Calculated properties

Task: estimate the DFT-r2SCAN result for GeSiTi (No. 43).
Answer: mean distance from Ge to its 10 nearest neighbours 2.727 Å

Task: estimate the DFT-r2SCAN result for GeRu4Si (No. 31).
Answer: mean distance from Ge to its 10 nearest neighbours 2.614 Å